Calculated properties

Mg2HfGeSe6 (R3) by LAK (remark: doubtful: it includes the strain energy of another functional's geometry) => heat of formation -0.91 eV/atom